Simulation summary

## Ge–Si bond cleavage in Ge(SiH3)2(OH)-SiH3 (a cluster model of SiGe) by aqueous F⁻ in the presence of NH4⁺, 3 further explicit waters, etchant at 1 mol/L, its parts already together, direct path with no adduct
ωB97M-V/C-PCM//B3LYP-D4 results
remark: this method missed its lab check; rough, as its top isn't a saddle; ωB97M-V's barriers for Ge and SiGe are far above those from measured etch rates
Gibbs energy of activation at 25 °C taken as the largest increase from the reactants or any preceding minimum: 145.3 kJ/mol
log10 of the reaction rate per bond in 1/s from the Eyring equation at 25 °C with the preassociated etchant complex at 1 M: -12.7